| crystal | space group | case | method | remark | result |
|---|---|---|---|---|---|
| Ta₂Ti₂CN | P3̄m1 | - | r²SCAN+SOC | - | density of states within about 0.2 eV of the Fermi level 0.591 states/eV per atom |
| Zr2PdAg3In2 | P-4m2 | - | HSE06 | - | density of states within about 0.2 eV of the Fermi level 0.215 states/eV per atom |
| ScZr₂N₃ | P3̄m1 | - | PBEsol | - | density of states within about 0.2 eV of the Fermi level 0.262 states/eV per atom; shear modulus (Hill average) 169.2 GPa; Young's modulus (Hill average) 413.9 GPa; elastic constant C11 468.3 GPa; elastic constant C12 131.4 GPa; elastic constant C13 149.2 GPa |
| LaGe5 | Immm | - | AM05 | - | density of states within about 0.2 eV of the Fermi level 0.432 states/eV per atom |
| MoVCu₂Ge₄ | P4mm | - | r²SCAN | - | density of states within about 0.2 eV of the Fermi level 0.366 states/eV per atom |
| ordered Mo₀.₇₅W₀.₂₅N | P6̄m2 | +0.8% uniaxial strain along [11-20] | r²SCAN | - | density of states within about 0.2 eV of the Fermi level 0.511 states/eV per atom; energy relative to the unstrained cell 1.089 meV/atom; uniaxial stress, positive in tension 4.224 GPa |
| CaScCu2Si2 | P-3m1 | on the lattice of CaScCu2Ge2 | HSE06 | - | density of states within about 0.2 eV of the Fermi level 0.313 states/eV per atom |
| SrNiBr₆ | R3̄m | on the lattice of RaNiBr6 | PBEsol | - | density of states within about 0.2 eV of the Fermi level 0.395 states/eV per atom |
| Ti₆CuSn₂ | P6̄2m | - | r²SCAN+SOC | - | density of states within about 0.2 eV of the Fermi level 0.985 states/eV per atom |
| RuNi₃Ge₂ | P4mm | - | PBEsol | - | density of states within about 0.2 eV of the Fermi level 0.833 states/eV per atom; elastic constant C11 211.0 GPa; elastic constant C12 223.6 GPa; elastic constant C13 176.1 GPa; elastic constant C33 316.4 GPa; elastic constant C44 39.26 GPa |
| Ca3ZnO | Pm-3m | - | r²SCAN-L | - | density of states within about 0.2 eV of the Fermi level 0.593 states/eV per atom |
| WPd₂ | Immm | +2% biaxial strain in the (001) plane | AM05 | - | density of states within about 0.2 eV of the Fermi level 0.580 states/eV per atom; mean Fermi velocity 5.022 10⁵ m/s; energy relative to the unstrained cell 18.43 meV/atom; mean in-plane stress, positive in tension 9.988 GPa |
| ZrMg₂Ga | I4/mmm | on the lattice of ZrIn2Ga | WC | - | density of states within about 0.2 eV of the Fermi level 1.059 states/eV per atom; mean Fermi velocity 3.120 10⁵ m/s |
| HfNb₂WN₄ | Pmm2 | - | r²SCAN | - | density of states within about 0.2 eV of the Fermi level 0.175 states/eV per atom |
| delta1-MoN | - | +1.2% shear strain between [11-20] and [0001] | revTPSS | - | density of states within about 0.2 eV of the Fermi level 0.551 states/eV per atom; mean Fermi velocity 6.289 10⁵ m/s; energy relative to the unstrained cell 0.505 meV/atom; shear stress 1.417 GPa |
| Zr₂SbS | R3m | - | HSE06 | - | density of states within about 0.2 eV of the Fermi level 0.472 states/eV per atom; mean Fermi velocity 5.706 10⁵ m/s |
| rhombohedral MoB₂ | - | - | r²SCAN | - | density of states within about 0.2 eV of the Fermi level 0.297 states/eV per atom |
| TaNbSi₃C₅ | P3m1 | at 1.5 GPa | HISS+SOC | doubtful: the average over energy may be far from the value at the Fermi level itself, and can even change the other way | density of states within about 0.2 eV of the Fermi level 0.235 states/eV per atom |
| HfMnRu₂ | P4/mmm | on the lattice of NbMnRu2 | HSE06 | - | density of states within about 0.2 eV of the Fermi level 0.370 states/eV per atom; spin polarisation near the Fermi level 38.94 %; largest spin moment on one atom 4.068 μB |
| RhNiAg₄ | Pmmm | on the lattice of RhPdAg4 | optB86b-vdW | - | density of states within about 0.2 eV of the Fermi level 0.830 states/eV per atom; largest spin moment on one atom 0.496 μB |
| YPd | Cmcm | +1.2% uniaxial strain along [010] | r²SCAN | - | density of states within about 0.2 eV of the Fermi level 0.665 states/eV per atom; mean Fermi velocity 4.913 10⁵ m/s; energy relative to the unstrained cell 0.927 meV/atom; uniaxial stress, positive in tension 0.904 GPa |
| Nb₂Ni | I4/mcm | - | HSE06 | - | density of states within about 0.2 eV of the Fermi level 0.868 states/eV per atom; shear modulus (Hill average) 59.88 GPa; Young's modulus (Hill average) 164.0 GPa; elastic constant C11 294.4 GPa; elastic constant C12 196.9 GPa; elastic constant C13 138.1 GPa |
| Rh₅Cu | P4/mmm | at 12 GPa | PBEsol | - | density of states within about 0.2 eV of the Fermi level 1.205 states/eV per atom |
| Ga2Al2N3As | P3m1 | at 20 GPa | LDA | - | density of states within about 0.2 eV of the Fermi level 0.237 states/eV per atom |